Calculated properties

We ran PBEsol on HSE06 geometries on Mg on In's site next to Si on In's site in bixbyite In2O3 (Ia-3) (charge +1, spin 1/2, on the In site with 6 O at a mean 2.18 Å and the In site with 6 O at a mean 2.19 Å, about C1 symmetry, nucleus: In with 6 O at 2.12 to 2.29 Å, 2.24 Å from the atom with the most spin) (remark: a lower, rearranged state exists) and found that its ¹¹⁵In nuclear quadrupole coupling constant is 138 MHz and its local spin population from Voronoi analysis is -0.004 electrons.
When a nearest-neighbor In_Ga–Mn_Ga pair in α-GaN (charge 0, spin 2, about Cs symmetry, nucleus: In with 4 N at 2.10 to 2.14 Å, part of the defect, 3.18 Å from the atom with the most spin) is calculated with PBEsol on HSE06 geometries, the ¹¹⁵In nuclear quadrupole coupling constant is -52.0 MHz and the local spin population from Voronoi analysis is 0.007 electrons.